First-principles data

With DFT (r2SCAN), we obtain for NiRhTaZn in I-4m2 (remark: doubtful: the average over energy may be far from the value at the Fermi level itself, and can even change the other way) a density of states within about 0.2 eV of the Fermi energy of 0.527 states/eV per atom and an average band velocity magnitude at EF of 1.621 10⁵ m/s.
Calculations on BiNiSn in R-3m with rVV10 yield a density of states within about 0.2 eV of the Fermi energy of 0.412 states/eV per atom, a Hill shear modulus of 17.83 GPa, a Young's modulus (Voigt–Reuss–Hill average) of 48.17 GPa, a second-order elastic constant C11 of 99.72 GPa, a second-order elastic constant C12 of 42.91 GPa and a second-order elastic constant C13 of 39.62 GPa.
Calculations on Al4CuRu3 in Cmmm with SCAN yield a density of states within about 0.2 eV of the Fermi energy of 0.258 states/eV per atom.
With DFT (LDA), we obtain for Mn5Fe2Co3 in P4/mmm (remark: doubtful: the average over energy may be far from the value at the Fermi level itself, and can even change the other way) a density of states within about 0.2 eV of the Fermi energy of 0.996 states/eV per atom.